Simulation summary

- wurtzite GaN (space group P63mc), Mn on Ga's site next to interstitial Be, in its lowest form at each charge: DFT (r2SCAN) (remark: the pair may not be bound; not checked against measurements) charge-state +3 relaxation volume, Fermi level pinned to the valence band edge 8.8 Å³, relaxation volume ΔV_rel of the +3 charge state, Fermi energy at the conduction band edge 26.0 Å³, sensitivity of the defect formation energy to biaxial tensile strain in the (001) plane, charge state +3, electron chemical potential at the VBM -230 meV/%, strain derivative of the defect formation energy for uniaxial stress along [100] (tensile strain positive), charge state +3, E_F at the VBM, minimum over defect orientations -96 meV/%, maximum strain derivative of the defect formation energy over orientations, uniaxial tension along [100], charge state +3, Fermi level at the VBM -41 meV/%